First-principles data

compound, symmetry, functional, remark, average altermagnetic splitting ⟨ΔE⟩ from HSE06 [eV]
Fe11O16, "P2/m, #10", a test of r2SCAN+U's magnetic order (no splitting calculated), not an altermagnet, 0.000
GaTcO4, I41md, a test of r2SCAN's magnetic order (no splitting calculated), not an altermagnet, 0.000
La2Cu2O5, "Cc, #9", HSE06 hybrid DFT, -, 0.031
Ba(O2)Cl, "P-4m2, #115", a test of r2SCAN's magnetic order (no splitting calculated), not an altermagnet, 0.000